Simulation summary

Within r2SCAN, the 193Ir Mössbauer spectrum of ZrRhIr2 (P4/mmm) is found to have an Ir quadrupole splitting of -1.08 mm/s, an EFG V<sub>zz</sub> (Ir) of -6.77 ×10²¹ V/m² and a quadrupole asymmetry parameter for iridium of 0.47.